First-principles data

Q: What does r2SCAN give for Sc3Cu2 in P4/mbm?
A: The width of the photon-energy range with hyperbolic dispersion is 0.00 eV and the mean interband ε″ (800–2500 nm) is 47.

Task: estimate the r2SCAN result for HfAu3 in I4/mmm.
Answer: width of the photon-energy range with hyperbolic dispersion 0.00 eV and mean interband ε″ (800–2500 nm) 32